Relaxed structures from a DFT study of the reaction Mg (adatom) + In (top layer) → Mg (top layer) + In (adatom) (incorporation of an adatom) on clean InAs(110)

They can include metastable forms and reference structures, such as a clean host or a free molecule. Learned potentials proposed many of the starting structures, and made any amorphous part.

A slab (As30H12In30Mg), relaxed in r2SCAN+rVV10 with the first 24 atoms held:
73
Lattice="12.9031 0 0 0 12.1652 0 0 0 22.5" pbc="T T F"
H 0 1.01 6
H 4.301 1.01 6
H 8.602 1.01 6
H 0 7.093 6
H 4.301 7.093 6
H 8.602 7.093 6
H 2.151 3.679 6.18
H 6.452 3.679 6.18
H 10.753 3.679 6.18
H 2.151 9.761 6.18
H 6.452 9.761 6.18
H 10.753 9.761 6.18
In 0 0 7.429
In 4.301 0 7.429
In 8.602 0 7.429
As 2.151 4.562 7.429
As 6.452 4.562 7.429
As 10.753 4.562 7.429
In 0 6.083 7.429
In 4.301 6.083 7.429
In 8.602 6.083 7.429
As 2.151 10.645 7.429
As 6.452 10.645 7.429
As 10.753 10.645 7.429
In 2.158 2.948 9.534
In 10.747 2.941 9.528
In 2.176 9.028 9.532
In 6.444 9.039 9.542
In 10.734 9.022 9.528
As 0.001 1.424 9.605
As 4.311 1.426 9.609
As 8.59 1.427 9.607
In 6.449 2.968 9.55
As 0.003 7.532 9.583
As 4.311 7.494 9.619
As 8.588 7.502 9.614
As 2.165 4.476 11.696
As 10.749 4.463 11.694
In 0.002 5.987 11.68
In 8.582 5.976 11.743
As 2.183 10.506 11.723
As 10.721 10.494 11.722
In 4.324 12.049 11.722
In 8.584 12.04 11.712
In 12.901 11.97 11.662
As 6.436 4.441 11.751
In 4.315 6.029 11.796
As 6.452 10.476 11.765
As 8.593 1.431 13.844
As 12.901 1.379 13.774
As 0.018 7.634 13.762
As 4.295 1.444 13.863
In 10.764 2.928 13.852
In 2.124 2.952 13.858
As 8.614 7.463 13.936
In 6.447 2.977 13.992
As 4.278 7.416 14.024
In 6.407 8.966 13.996
In 2.233 9.077 13.976
In 10.725 9.082 13.989
In 12.89 5.687 15.418
In 8.484 5.45 15.619
In 4.303 11.64 15.569
In 8.586 11.637 15.557
Mg 4.361 5.456 15.713
In 12.89 11.741 15.725
As 2.018 4.273 16.187
As 10.839 4.29 16.171
As 6.447 10.343 16.277
As 2.15 10.372 16.295
As 10.736 10.365 16.302
As 6.453 4.096 16.374
In 0.075 2.375 16.94

A slab (As30H12In30Mg), relaxed in r2SCAN+rVV10 with the first 24 atoms held:
73
Lattice="12.9031 0 0 0 12.1652 0 0 0 22.5" pbc="T T F"
H 0 1.01 6
H 4.301 1.01 6
H 8.602 1.01 6
H 0 7.093 6
H 4.301 7.093 6
H 8.602 7.093 6
H 2.151 3.679 6.18
H 6.452 3.679 6.18
H 10.753 3.679 6.18
H 2.151 9.761 6.18
H 6.452 9.761 6.18
H 10.753 9.761 6.18
In 0 0 7.429
In 4.301 0 7.429
In 8.602 0 7.429
As 2.151 4.562 7.429
As 6.452 4.562 7.429
As 10.753 4.562 7.429
In 0 6.083 7.429
In 4.301 6.083 7.429
In 8.602 6.083 7.429
As 2.151 10.645 7.429
As 6.452 10.645 7.429
As 10.753 10.645 7.429
In 2.15 2.952 9.539
In 6.452 2.952 9.538
In 10.752 2.958 9.54
In 2.145 9.026 9.53
In 6.457 9.025 9.53
In 10.753 9.033 9.54
As 4.301 1.425 9.605
As 8.608 1.429 9.606
As 12.897 1.43 9.605
As 4.301 7.516 9.594
As 8.608 7.504 9.613
As 12.898 7.503 9.613
As 10.753 4.44 11.737
As 2.168 4.464 11.708
As 6.434 4.467 11.705
In 0.004 5.973 11.74
In 4.299 6.04 11.749
In 8.6 5.972 11.738
As 2.12 10.506 11.719
As 6.482 10.505 11.72
In 4.301 11.984 11.671
In 8.623 12.042 11.709
In 12.883 12.042 11.709
As 10.753 10.473 11.76
As 0.02 1.432 13.843
As 4.301 1.398 13.791
As 8.582 1.432 13.845
In 10.753 2.92 13.927
In 2.174 2.973 13.905
In 6.429 2.975 13.898
As 0.034 7.469 13.929
As 8.567 7.469 13.927
As 4.3 7.56 13.881
In 10.752 8.978 13.999
In 2.174 9.07 13.966
In 6.425 9.07 13.967
In 8.638 5.455 15.604
In 12.879 5.452 15.605
Mg 4.295 5.692 15.57
In 8.604 11.633 15.551
In 12.9 11.633 15.55
In 4.3 11.706 15.678
As 2.244 4.265 16.218
As 6.358 4.279 16.206
As 10.756 4.125 16.316
As 10.752 10.345 16.278
As 2.141 10.361 16.291
As 6.459 10.361 16.291
In 4.326 2.383 16.979

A slab (As30H12In30Mg), relaxed in r2SCAN+rVV10 with the first 24 atoms held:
73
Lattice="12.9031 0 0 0 12.1652 0 0 0 22.5" pbc="T T F"
H 0 1.01 6
H 4.301 1.01 6
H 8.602 1.01 6
H 0 7.093 6
H 4.301 7.093 6
H 8.602 7.093 6
H 2.151 3.679 6.18
H 6.452 3.679 6.18
H 10.753 3.679 6.18
H 2.151 9.761 6.18
H 6.452 9.761 6.18
H 10.753 9.761 6.18
In 0 0 7.429
In 4.301 0 7.429
In 8.602 0 7.429
As 2.151 4.562 7.429
As 6.452 4.562 7.429
As 10.753 4.562 7.429
In 0 6.083 7.429
In 4.301 6.083 7.429
In 8.602 6.083 7.429
As 2.151 10.645 7.429
As 6.452 10.645 7.429
As 10.753 10.645 7.429
In 2.144 2.964 9.549
In 6.459 2.965 9.549
In 10.753 2.962 9.546
In 2.155 9.017 9.521
In 6.447 9.016 9.522
In 10.753 9.023 9.528
As 4.302 1.45 9.585
As 8.605 1.433 9.601
As 12.901 1.432 9.605
As 0 7.503 9.611
As 4.301 7.489 9.626
As 8.604 7.502 9.611
As 2.138 4.433 11.749
As 6.467 4.433 11.746
In 8.612 5.968 11.735
In 12.898 5.97 11.736
As 2.154 10.531 11.689
As 6.454 10.534 11.688
As 10.755 10.497 11.726
In 8.618 12.045 11.703
In 12.892 12.044 11.705
In 4.303 12.065 11.677
As 10.755 4.418 11.753
In 4.301 5.954 11.761
As 4.303 1.541 13.756
As 0.02 1.409 13.857
As 8.587 1.408 13.855
As 0.018 7.497 13.898
As 8.587 7.496 13.896
In 2.187 9.007 13.856
In 6.417 9.008 13.853
In 10.754 8.993 13.932
In 10.754 2.933 13.992
In 2.128 3.027 14.031
In 6.478 3.027 14.03
As 4.303 7.446 13.958
In 4.304 11.771 15.427
In 8.667 11.607 15.548
In 12.845 11.606 15.548
In 0.034 5.494 15.601
In 8.575 5.494 15.6
Mg 4.307 5.449 15.675
As 2.218 10.389 16.174
As 6.391 10.389 16.172
As 2.137 4.222 16.345
As 6.473 4.222 16.344
As 10.756 4.251 16.284
As 10.755 10.249 16.302
In 4.307 8.399 17.007

A slab (As30H12In30Mg), relaxed in r2SCAN+rVV10 with the first 24 atoms held:
73
Lattice="12.9031 0 0 0 12.1652 0 0 0 22.5" pbc="T T F"
H 0 1.01 6
H 4.301 1.01 6
H 8.602 1.01 6
H 0 7.093 6
H 4.301 7.093 6
H 8.602 7.093 6
H 2.151 3.679 6.18
H 6.452 3.679 6.18
H 10.753 3.679 6.18
H 2.151 9.761 6.18
H 6.452 9.761 6.18
H 10.753 9.761 6.18
In 0 0 7.429
In 4.301 0 7.429
In 8.602 0 7.429
As 2.151 4.562 7.429
As 6.452 4.562 7.429
As 10.753 4.562 7.429
In 0 6.083 7.429
In 4.301 6.083 7.429
In 8.602 6.083 7.429
As 2.151 10.645 7.429
As 6.452 10.645 7.429
As 10.753 10.645 7.429
In 6.436 2.963 9.548
In 10.765 2.956 9.54
In 2.158 9.03 9.532
In 6.439 9.016 9.52
In 10.757 9.011 9.518
As 0.009 1.431 9.604
As 4.293 1.431 9.605
As 8.601 1.453 9.58
In 2.153 2.972 9.556
As 0.01 7.501 9.614
As 4.293 7.491 9.62
As 8.599 7.499 9.614
As 6.412 4.434 11.744
As 10.779 4.435 11.732
In 8.592 5.91 11.701
In 0.026 5.968 11.74
As 2.15 10.511 11.728
As 6.453 10.535 11.687
As 10.751 10.521 11.69
In 0.004 12.046 11.707
In 4.292 12.055 11.717
In 8.607 12.058 11.663
As 2.162 4.414 11.771
In 4.284 6.01 11.789
As 8.586 1.543 13.73
In 6.416 8.994 13.839
As -0.001 1.405 13.865
As 4.314 1.419 13.879
As 0.005 7.494 13.904
As 8.589 7.462 13.857
In 2.191 8.982 13.913
In 10.744 8.997 13.858
In 6.419 3.048 14.037
In 10.778 2.992 13.98
As 4.31 7.453 13.984
In 2.154 2.974 14.052
In 8.602 11.785 15.405
In 0.063 11.595 15.548
In 0.053 5.491 15.609
In 4.219 11.607 15.558
Mg 4.287 5.516 15.703
In 8.566 5.495 15.677
As 6.526 10.398 16.153
As 10.666 10.384 16.17
As 2.15 4.212 16.344
As 10.77 4.255 16.301
As 2.144 10.233 16.3
As 6.436 4.23 16.357
In 8.552 8.428 16.977
